Calculated properties

DFT (PBEsol) predicts that the (110) surface of Ca23ZnSn4O32 [Cmmm] has a surface energy per unit area of 0.71 J m-2.